Calculated properties

| Compound | Symmetry | Case | Functional | Remark | Result | experimental value |
|---|---|---|---|---|---|---|
| In2GaAlO6 | R3 | +2.4% biaxial strain in the (0001) plane | DFT (PBEsol) | doubtful | directional harmonic mean hole mass ⟨1/mh*⟩⁻¹ 1.991 m_0; energy relative to the unstrained structure 14.58 meV/atom | - |
| LuInGa2O6 | R3 | - | DFT (PBEsol) | - | directional harmonic mean hole mass ⟨1/mh*⟩⁻¹ 1.966 m_0 | - |
| ScGa2BN4 | Pm, #6 | on the lattice of Ga2AlBN4 | r2SCAN meta-GGA | doubtful | directional harmonic mean hole mass ⟨1/mh*⟩⁻¹ 2.498 m_0 | - |
| HfSSe | R3m, #160 | +1% uniaxial strain along [1-100] | DFT (PBE) | - | directional harmonic mean hole mass ⟨1/mh*⟩⁻¹ 0.344 m_0; energy relative to the unstrained structure 0.385 meV/atom; longitudinal stress in uniaxial tension (+) or compression (−) 0.690 GPa | - |
| ordered HfGe0.5Si0.5O4 | Cmm2, #35 | +5.4% shear strain between [001] and [100] | DFT (PBE) | - | directional harmonic mean hole mass ⟨1/mh*⟩⁻¹ 2.135 m_0 | - |
| Al2AgCuSe4 | I-4, #82 | -1% biaxial strain in the (001) plane | DFT (PBEsol) | - | directional harmonic mean hole mass ⟨1/mh*⟩⁻¹ 0.342 m_0; energy relative to the unstrained structure 0.996 meV/atom; average in-plane stress (tensile positive) -0.686 GPa | - |
| alpha-stannous selenide | Pnma, #62 | - | DFT-LDA | doubtful | directional harmonic mean hole mass ⟨1/mh*⟩⁻¹ 0.235 m_0 | hole mass = 0.15 m_e (orthorhombic, density-of-states) |
| ordered ZnSi0.25Ge0.75N2 | P1, #1 | -1.2% uniaxial strain along [010] | r2SCAN+D3(BJ) | - | directional harmonic mean hole mass ⟨1/mh*⟩⁻¹ 1.260 m_0; energy relative to the unstrained structure 1.019 meV/atom; longitudinal stress in uniaxial tension (+) or compression (−) -2.348 GPa | - |